Computed values

We ran r2SCAN+rVV10 on a shorted capacitor of wurtzite AlN (0001) between Hf-ended HfN(111) electrodes (8 cation planes thick, rock-salt HfN strained to fit the film, abrupt single-domain model, at the interface that the polarization points toward) (remark: not checked against measurements) and found that its N_contacts/A for Al(film)–Hf(electrode) is 36.0 per nm², its smallest interatomic separation between film-side Al and electrode-side Hf is 3.00 Å and its average Al–Hf contact length (Al in the film, Hf in the electrode) is 3.00 Å.